First-principles data

crystal; space group; method; result
LaY₅Al₆; Immm, no. 71; r²SCAN; "absorption cross section per unit volume of a small sphere in water from 400 to 700 nm 12 μm²/μm³; absorption cross section per unit volume of a small sphere in water from 700 to 1350 nm 2.9 μm²/μm³"
C₁₄H₁₈Ag₂I₄N₂; P1̄, no. 2; r2SCAN+rVV10; "single-crystal elastic constant C11 17.6 GPa; single-crystal elastic constant C12 10.7 GPa; single-crystal elastic constant C13 9.7 GPa; single-crystal elastic constant C22 21.5 GPa; single-crystal elastic constant C23 9.4 GPa; single-crystal elastic constant C33 29.3 GPa"
ScCo2B6; Immm; r²SCAN; density of states at the Fermi level 0.30 per eV per atom
BaAgGe₂; Cmcm, no. 63; r²SCAN; "Ba-site Vzz -1.83 ×10²¹ V/m²; electric field gradient asymmetry η at the barium nucleus 0.08; Ba quadrupolar coupling magnitude 10.4 MHz; max. NQR freq. (Ba) 5.22 MHz; Ag-site Vzz 3.23 ×10²¹ V/m²; electric field gradient asymmetry η at the silver nucleus 0.74"
Sr₄Pt₃Ge; Pmm2, no. 25; r²SCAN; "R(450 nm) 42 %; R(550 nm) 44 %; R(633 nm) 41 %; R(650 nm) 42 %"
TiRhCu; Pnma, no. 62; r²SCAN; "absorption cross section per unit volume of a small sphere in water from 400 to 700 nm 11 μm²/μm³; absorption cross section per unit volume of a small sphere in water from 700 to 1350 nm 4.6 μm²/μm³"
SrPd2ZnGa; I-4m2; r²SCAN; "absorption cross section per unit volume of a small sphere in water from 400 to 700 nm 28 μm²/μm³; absorption cross section per unit volume of a small sphere in water from 700 to 1350 nm 3.9 μm²/μm³"
MnGa₄; Im3̄m, no. 229; r²SCAN; "absorption cross section per unit volume of a small sphere in water from 400 to 700 nm 7.1 μm²/μm³; absorption cross section per unit volume of a small sphere in water from 700 to 1350 nm 4.2 μm²/μm³"